## 4H-SiC in P63mc, Al on Si's site next to Cl on C's site, 4H polytype, charge -1, spin 1/2, on the hexagonal site of C and the quasi-cubic site of Si, about C1 symmetry, nucleus: C with 4 Si at 1.88 to 1.89 Å, 4.39 Å from the atom with the most spin, mean of 2 alike
DD-PBE0 on HSE06 geometries results
isotropic ¹³C hyperfine coupling constant: 24.9 MHz
axial component b of the carbon-13 hyperfine tensor (A∥ = a + 2b): 1.26 MHz
local spin population from Voronoi analysis: 0.015 electrons

## C in Fd-3m, cubic, substitutional Pt (PtC), charge +1, spin 1/2, about C3v symmetry, nucleus: C with 3 C at 1.49 to 1.52 Å and 1 Pt at 1.86 Å, 3.12 Å from the atom with the most spin, mean of 3 alike
PBEsol on HSE06 geometries results
isotropic ¹³C hyperfine coupling constant: 1.80 MHz
axial component b of the carbon-13 hyperfine tensor (A∥ = a + 2b): 4.18 MHz
local spin population from Voronoi analysis: 0.038 electrons